First-principles data

RhMgSi [Pnma, no. 62] by HSE -> theoretical electronic band gap 0.0 eV
Na2Pt(OH)6 [P-3] by HSE -> theoretical electronic band gap 4.5 eV